First-principles data

As measured, LiBr (Fm-3m) has a zone-centre TO phonon of 170.9 cm⁻¹ (300 K). When rock-salt lithium bromide is calculated with rVV10, the TO phonon at Γ is 158 cm⁻¹.